Computed values

formula, symmetry, system, method, compression modulus [GPa]
intermetallic ZrNb, Pmm2, in the unit cell of TaNb, GGA-PBEsol, 177
Ba2LaBiO6, C2/m, -, r²SCAN, 115
intermetallic Pt₆CdAl, P4/mmm, in the unit cell of Pt₆InAl, r²SCAN, 223
copper selenide Cu₃Se₂, R32, -, HSEsol, 80
CoPd2Cu4, R3m, -, MACE-MPA-0 (machine-learned potential), 148
intermetallic Pd₃Hf, Pm3̄m, -, GGA-PBEsol, 207
PbGe4O9, C2, -, r²SCAN, 119
Mg₄SiGe₃N₈, P4̄, -, PET-OMAD-S (machine-learned potential), 157